Simulation summary

orthorhombic SnCa2S4 in Cmmm, orthorhombic, temp. 300 K; r²SCAN+rVV10; intragranular κ_lat along the a axis (grain size 100 nm): 3.5 W/(m K); lattice thermal conductivity along the b axis within a single 100 nm grain: 3.0 W/(m K); c-axis lattice thermal conductivity of a single 100 nm grain: 6.2 W/(m K)
K2CdPb in Cmcm, at 300 K; DFT (r2SCAN); intragranular κ_lat along the a axis (grain size 100 nm): 0.44 W/(m K); lattice thermal conductivity along the b axis within a single 100 nm grain: 0.42 W/(m K); c-axis lattice thermal conductivity of a single 100 nm grain: 0.58 W/(m K)
orthorhombic Sr5As4 in Cmce, orthorhombic, temp. 300 K; r²SCAN+rVV10; intragranular κ_lat along the a axis (grain size 100 nm): 1.2 W/(m K); lattice thermal conductivity along the b axis within a single 100 nm grain: 1.3 W/(m K); c-axis lattice thermal conductivity of a single 100 nm grain: 1.4 W/(m K)
tetragonal Bi2SmO4Cl in P4/mmm, tetragonal, temp. 300 K; DFT (r2SCAN); intragranular κ_lat along the a axis (grain size 100 nm): 6.7 W/(m K); lattice thermal conductivity along the b axis within a single 100 nm grain: 6.7 W/(m K); c-axis lattice thermal conductivity of a single 100 nm grain: 0.88 W/(m K)